crystal	space group	functional	formation energy per atom [eV atom⁻¹]
KTlCl2	Fd-3m	r2SCAN+rVV10	-1.73
BaPoO3	R-3c	r²SCAN	-1.96
Gd2ONF	P-3m1	r²SCAN	-3.10
Ag2MnI4	I-42m	r2SCAN+U+rVV10	-0.48